At the r2SCAN+rVV10 level, SiF4 adsorbed on bare InP(110) (coverage 0.68 per nm², intact) shows a shortest nonbonded F···In distance between adsorbate F and surface In of 2.83 Å and a maximum change in Si–F bond length upon adsorption of 0.013 Å. At the r2SCAN level, monoclinic Hf<sub>0.5</sub>Zr<sub>0.5</sub>O<sub>2</sub>, space group P21/c, with Si substituted on 6.25% of the cation sublattice (Hf<sub>15</sub>Zr<sub>15</sub>Si<sub>2</sub>O<sub>64</sub> SQS supercell, one configuration, matched to the polar phase's (001) plane at +2% biaxial strain, own lowest-energy orientation) (remark: not checked against measurements) shows a shortest lattice parameter of the pseudocubic cell of 5.118 Å, a median of the three pseudocubic lattice parameters of 5.135 Å and a longest pseudocubic axis of 5.426 Å.